First-principles data

We ran HSE06+D3(BJ) on a substitutional Cl impurity at the Se site (6-fold site) in Sb2SeTe2 (P-1) (1 in 6) and found that its calculated energy separation between the highest filled and lowest empty states is 0.000 eV.
When CoCuInSb (Pmn21) is calculated with DFT-r2SCAN, the mean atomic volume is 16.6 Å^3/atom.
When a neutral vacancy on the Se sublattice in Pb5SSe2Te2 (Immm) (30-atom cell) is calculated with r²SCAN0, the calculated largest energy gap near the Fermi level is 0.882 eV and the calculated energy separation between the highest filled and lowest empty states is 0.882 eV.
When a substitutional In impurity at the Si site in Fe3Al2Si (P-3m1) (1 in 9) is calculated with BEEF-vdW (remark: doubtful: it includes the strain energy of another functional's geometry), the substitution energy E_sub is 2.89 eV.
We ran DFT-r2SCAN on the (1 1 0) TiIr2In surface (P4/mmm) (6.3 Å film) and found that its density of states within about 0.2 eV of the Fermi energy is 0.848 states/eV per atom.
When Y4Pd12PS15 (R32) is calculated with DFT-HSE06, the density of states within about 0.4 eV of the Fermi energy is 0.233 states/eV per atom.
When a substitutional Fe impurity at the Ir site in L10 VIr (P4/mmm) (1 in 16) is calculated with PET-OMat-S (machine-learned potential), the substitution energy E_sub is 1.01 eV.
We ran DFT-r2SCAN on the (100) surface of SrAuP (Immm) (8.6 Å film) and found that its electron affinity is 3.18 eV.
When the (110) surface of MgPdAu6 (Fmmm) (4.7 Å film) is calculated with DFT-r2SCAN, the density of states within about 0.2 eV of the Fermi energy is 0.276 states/eV per atom.
We ran HISS on the (10-10) calcium oxide surface (P63/mmc) (10.3 Å film) and found that its electron affinity is 0.99 eV. When CaO (Fm-3m) is measured, the electron affinity is 1 eV.
When a substitutional Zn impurity at the Co site in Co2NiAgAl4 (C2/m) (1 in 8) is calculated with DFT-r2SCAN, the substitution energy E_sub is 0.58 eV.
We ran optPBE-vdW on the (11-20) Pd2InGa surface (P63/mmc) (8.3 Å film) and found that its density of states within about 0.2 eV of the Fermi energy is 0.419 states/eV per atom.